Computed values

* hydroxyl-covered (0001) face of alpha-Al2O3 bearing 15.3 bridged OH groups per square nanometre, C atom (bonded to H, 2 C and Mg; one of 5 alike) of intact adsorbed MgCp2, surface concentration Γ = 0.73 nm⁻²: r²SCAN ΔSCF on r²SCAN+rVV10 geometries (remark: not checked against measurements; partly dissociated, with a bond stretched by over 18%) core-level C 1s binding-energy shift (relative to C bonded to H, 2 C and Mg in gaseous MgCp2) -2.17 eV, initial-state part of the C 1s shift (relative to C bonded to H, 2 C and Mg in gaseous MgCp2) -1.36 eV, final-state (screening) part of the C 1s shift (relative to C bonded to H, 2 C and Mg in gaseous MgCp2) -0.81 eV
* monoclinic HfO2(001) with a bridging hydroxyl coverage of 7.6 OH/nm², reaction O-H* + ZnEt2 → O-ZnEt* + C2H6 (first ligand exchange), periodic surface cell, 1.06 nm²: transition-state theory on rev-vdW-DF2//r²SCAN+rVV10 (remark: r2SCAN+rVV10 missed its lab check on barriers) log10 of the rate constant of crossing the barrier in s⁻¹ (from the adsorbed state, 300 °C) 8.7, log10 of the rate constant of crossing the barrier in s⁻¹ (from the adsorbed state, 400 °C) 9.3